According to DFT (r2SCAN), BaCrO₄ (I4₁/a) (2.5 GPa) has a directional harmonic mean hole mass ⟨1/m_h*⟩⁻¹ of 2.251 mₑ.